With r²SCAN, we obtain for Ni₃Rh₂ in Immm, #71 a ρλ along the worst axis of 9.31 ×10⁻¹⁶ Ω m² and a spin polarization of the current of 14 %.
Calculations on Fr₂NaCmCl₆ in Fm-3m, #225 with r²SCAN+rVV10 yield a size of the spin moment μ_S per curium atom with spin-orbit interaction included of 6.48 μ_B and a total spin magnetic moment with spin-orbit coupling of 6.83 μB per formula unit.
With HSE, we obtain for Cl₈CuLi₆ in I4/mmm, #139 a calculated E_gap of 2.3 eV.
Calculations on IrLaMgO₆ in P312, #149 with r²SCAN yield a number of electrons in occupied 2p states per O atom of 4.8 and an oxygen 2p band centre (filled states only, Fermi level at zero) of -2.75 eV.